Simulation summary

crystal; symmetry; system; method; remark; result
Sc₄Al₃N₇; #160; -; r2SCAN+rVV10; -; average volume per atom 10 Å³/atom
LiCu₂VSe₂S₂; #3; -; LDA; doubtful; harmonic mean of the directional hole effective masses 0.629 mₑ
AgTaWMo; #6; -; PBEsol; without LO-TO splitting; ω_max(Γ) 207 cm⁻¹
VNO₂F₆; #65; at 3 GPa; r2SCAN+D3(BJ); without LO-TO splitting; ω_max(Γ) 2461 cm⁻¹